Crystal  Case  Theory  Remark  Absolute zinc-67 quadrupolar coupling C_Q averaged over all zinc atoms [MHz]  Average absolute nuclear quadrupole coupling constant (C_Q) of ⁶⁷Zn for the 21 sites with 4-fold oxygen coordination [MHz]  Average absolute nuclear quadrupole coupling constant (C_Q) of ⁶⁷Zn for the 3 sites with 5-fold oxygen coordination [MHz]
amorphous InGaZnO4 of low density (5.53 g/cm³)  24 Zn atoms, defect-free, quenched sample 7  HSE06 on r2SCAN geometries  such values missed their lab check; a learned potential made the glass  22.9  22.9  22.6